1. trigonal Bi2Te3 [P-3m1]: r²SCAN+rVV10 upper limit of the phonon spectrum 148 cm-1, arithmetic mean of the phonon frequencies 81 cm-1, Debye temperature from the mean phonon frequency 156 K, largest phonon band gap 0 cm-1, energy of zero-point lattice vibrations 15.1 meV per atom, constant-volume specific heat capacity at 298 K 0.153 J/g·K; vs experiment: Bi2Te3 (rhombohedral, R-3m): Debye temperature 155 K
2. orthorhombic Cu2Sc2O5 [Pna2_1]: r2SCAN meta-GGA upper limit of the phonon spectrum 668 cm-1, highest zone-centre LO frequency 668 cm-1, arithmetic mean of the phonon frequencies 343 cm-1, Debye temperature from the mean phonon frequency 657 K, largest phonon band gap 0 cm-1, energy of zero-point lattice vibrations 63.7 meV per atom
3. orthorhombic K2Pt(CN)4 [Pccn]: r2SCAN meta-GGA upper limit of the phonon spectrum 2221 cm-1, arithmetic mean of the phonon frequencies 484 cm-1, Debye temperature from the mean phonon frequency 928 K, largest phonon band gap 1634 cm-1, energy of zero-point lattice vibrations 89.9 meV per atom, constant-volume specific heat capacity at 298 K 0.547 J/g·K
4. Sr3DyRhO6 [R-3c]: r2SCAN meta-GGA upper limit of the phonon spectrum 599 cm-1, highest zone-centre LO frequency 599 cm-1, arithmetic mean of the phonon frequencies 289 cm-1, Debye temperature from the mean phonon frequency 553 K, largest phonon band gap 14 cm-1, energy of zero-point lattice vibrations 53.7 meV per atom
5. tetragonal Cd2SnSiAs4 [I-4]: r²SCAN+rVV10 upper limit of the phonon spectrum 394 cm-1, highest zone-centre LO frequency 385 cm-1, arithmetic mean of the phonon frequencies 169 cm-1, Debye temperature from the mean phonon frequency 325 K, largest phonon band gap 125 cm-1, energy of zero-point lattice vibrations 31.5 meV per atom
6. ZnSc2Se4 [Fd-3m]: r2SCAN meta-GGA upper limit of the phonon spectrum 309 cm-1, arithmetic mean of the phonon frequencies 159 cm-1, Debye temperature from the mean phonon frequency 305 K, largest phonon band gap 8 cm-1, energy of zero-point lattice vibrations 29.6 meV per atom, constant-volume specific heat capacity at 298 K 0.350 J/g·K
7. orthorhombic CsPdCl3 [Ibam]: r²SCAN+rVV10 upper limit of the phonon spectrum 356 cm-1, arithmetic mean of the phonon frequencies 148 cm-1, Debye temperature from the mean phonon frequency 284 K, largest phonon band gap 77 cm-1, energy of zero-point lattice vibrations 27.6 meV per atom, constant-volume specific heat capacity at 298 K 0.339 J/g·K
8. rhombohedral Nb3P6TeO24 [R3]: r2SCAN meta-GGA (remark: has imaginary modes; may be too low, without LO-TO splitting) upper limit of the phonon spectrum 1202 cm-1
9. ilmenite-type MgGeO3 [R-3]: r2SCAN meta-GGA upper limit of the phonon spectrum 758 cm-1, highest zone-centre LO frequency 758 cm-1, arithmetic mean of the phonon frequencies 428 cm-1, Debye temperature from the mean phonon frequency 820 K, largest phonon band gap 0 cm-1, energy of zero-point lattice vibrations 79.5 meV per atom
10. orthorhombic Sr3TaAs3O [Pnma]: r²SCAN+rVV10 upper limit of the phonon spectrum 695 cm-1, highest zone-centre LO frequency 695 cm-1, arithmetic mean of the phonon frequencies 174 cm-1, Debye temperature from the mean phonon frequency 333 K, largest phonon band gap 308 cm-1, energy of zero-point lattice vibrations 32.3 meV per atom
11. β-GaS [P63/mmc]: r²SCAN+rVV10 upper limit of the phonon spectrum 377 cm-1, arithmetic mean of the phonon frequencies 223 cm-1, Debye temperature from the mean phonon frequency 428 K, largest phonon band gap 57 cm-1, energy of zero-point lattice vibrations 41.5 meV per atom, constant-volume specific heat capacity at 298 K 0.438 J/g·K; vs experiment: Debye temperature 215 K (hexagonal)
12. monoclinic Be3(PO4)2·2H2O [C2/c]: r2SCAN meta-GGA upper limit of the phonon spectrum 3686 cm-1, highest zone-centre LO frequency 3686 cm-1, arithmetic mean of the phonon frequencies 809 cm-1, Debye temperature from the mean phonon frequency 1551 K, largest phonon band gap 1714 cm-1, energy of zero-point lattice vibrations 150.4 meV per atom
13. tetragonal In3GaSb4 [I-42m]: r²SCAN+rVV10 (remark: may be too low, without LO-TO splitting) upper limit of the phonon spectrum 211 cm-1
14. monoclinic CsHSO4 [P2_1/c]: r2SCAN meta-GGA upper limit of the phonon spectrum 3039 cm-1, highest zone-centre LO frequency 3039 cm-1, arithmetic mean of the phonon frequencies 614 cm-1, Debye temperature from the mean phonon frequency 1178 K, largest phonon band gap 1577 cm-1, energy of zero-point lattice vibrations 114.2 meV per atom
15. orthorhombic CHKN2 [P2_12_12_1]: r²SCAN+rVV10 upper limit of the phonon spectrum 3310 cm-1, arithmetic mean of the phonon frequencies 722 cm-1, Debye temperature from the mean phonon frequency 1385 K, largest phonon band gap 1066 cm-1, energy of zero-point lattice vibrations 134.3 meV per atom, constant-volume specific heat capacity at 298 K 0.968 J/g·K
16. Y3InO6 [Cmc21]: r2SCAN meta-GGA upper limit of the phonon spectrum 659 cm-1, highest zone-centre LO frequency 659 cm-1, arithmetic mean of the phonon frequencies 317 cm-1, Debye temperature from the mean phonon frequency 609 K, largest phonon band gap 0 cm-1, energy of zero-point lattice vibrations 59.0 meV per atom
17. cubic Ni [Fm-3m]: r2SCAN meta-GGA upper limit of the phonon spectrum 304 cm-1, arithmetic mean of the phonon frequencies 212 cm-1, Debye temperature from the mean phonon frequency 406 K, largest phonon band gap 0 cm-1, energy of zero-point lattice vibrations 39.4 meV per atom, constant-volume specific heat capacity at 298 K 0.388 J/g·K; vs experiment: Debye temperature 440 K (calorimetric, fit at T near theta/2)
18. monoclinic SnTa2O6 [C2/c]: r2SCAN meta-GGA upper limit of the phonon spectrum 930 cm-1, highest zone-centre LO frequency 922 cm-1, arithmetic mean of the phonon frequencies 346 cm-1, Debye temperature from the mean phonon frequency 665 K, largest phonon band gap 9 cm-1, energy of zero-point lattice vibrations 64.4 meV per atom
19. cubic Hg3ZnS4 [P-43m]: r²SCAN+rVV10 upper limit of the phonon spectrum 314 cm-1, arithmetic mean of the phonon frequencies 164 cm-1, Debye temperature from the mean phonon frequency 315 K, largest phonon band gap 66 cm-1, energy of zero-point lattice vibrations 30.5 meV per atom, constant-volume specific heat capacity at 298 K 0.233 J/g·K
20. tetragonal Ni2MnGa [I4/mmm]: r2SCAN meta-GGA upper limit of the phonon spectrum 289 cm-1, arithmetic mean of the phonon frequencies 192 cm-1, Debye temperature from the mean phonon frequency 368 K, largest phonon band gap 0 cm-1, energy of zero-point lattice vibrations 35.6 meV per atom, constant-volume specific heat capacity at 298 K 0.382 J/g·K
21. cubic HoCu3Fe4O12 [Im-3]: r²SCAN+U upper limit of the phonon spectrum 644 cm-1, arithmetic mean of the phonon frequencies 361 cm-1, Debye temperature from the mean phonon frequency 693 K, largest phonon band gap 21 cm-1, energy of zero-point lattice vibrations 67.2 meV per atom, constant-volume specific heat capacity at 298 K 0.493 J/g·K
22. monoclinic Ba2Mg3F10 [C2/m]: r2SCAN meta-GGA upper limit of the phonon spectrum 571 cm-1, highest zone-centre LO frequency 571 cm-1, arithmetic mean of the phonon frequencies 270 cm-1, Debye temperature from the mean phonon frequency 518 K, largest phonon band gap 0 cm-1, energy of zero-point lattice vibrations 50.3 meV per atom
23. triclinic CaVF6 [P-1]: r²SCAN+U upper limit of the phonon spectrum 723 cm-1, highest zone-centre LO frequency 723 cm-1, arithmetic mean of the phonon frequencies 283 cm-1, Debye temperature from the mean phonon frequency 543 K, largest phonon band gap 71 cm-1, energy of zero-point lattice vibrations 52.7 meV per atom
24. α-SrCN2: r2SCAN meta-GGA upper limit of the phonon spectrum 2160 cm-1, highest zone-centre LO frequency 2160 cm-1, arithmetic mean of the phonon frequencies 516 cm-1, Debye temperature from the mean phonon frequency 990 K, largest phonon band gap 718 cm-1, energy of zero-point lattice vibrations 96.0 meV per atom